{"formula": "gas-phase dissociative ionization e⁻ + BCl2(acac) → BCl2 + acac⁺ (rearranged) + 2 e⁻", "case": "acac: acetylacetonato", "xc": "B2GP-PLYP-D3(BJ)//ωB97X-D3(BJ)", "remark": "not checked against measurements", "thermochemical threshold energy at 0 K [eV]": 14.10}
{"formula": "gas-phase dissociative electron attachment e⁻ + HfEtCl3 → HfCl3 + C2H5⁻", "xc": "ωB97M-V//ωB97X-D3(BJ)", "remark": "not checked against measurements", "thermochemical threshold energy at 0 K [eV]": 3.44}
{"formula": "the gas-phase dissociative ionization e⁻ + Te(NH2)2 → Te(NH2) + NH2⁺ + 2 e⁻", "xc": "B2GP-PLYP-D3(BJ)//ωB97X-D3(BJ)", "remark": "not checked against measurements", "thermochemical threshold energy at 0 K [eV]": 13.33}
{"formula": "gas-phase ion-pair formation e⁻ + HfCp(NH2) → HfCp⁺ + NH2⁻ + e⁻", "xc": "ωB97M-V//ωB97X-D3(BJ)", "remark": "not checked against measurements; spin-contaminated; a ground state's spin is unsure", "thermochemical threshold energy at 0 K [eV]": 9.82}